First-principles data

| crystal | symmetry | method | result |
|---|---|---|---|
| cobalt(II) fluoride | P4₂/mnm | r2SCAN+U shifted to the HSE06 gap | onset of direct absorption at 1 per μm 6.21 eV; computed onset above band gap 1.19 eV; onset of direct absorption at 10 per μm 7.21 eV; direct absorption at 589 nm 0.00 per μm; efficiency of an ideal solar cell 0.5 μm thick by direct absorption 0.0 % |
| Li₂MnUCl₈ | P2/m | r2SCAN+U+rVV10 | formation energy -1.93 eV/atom |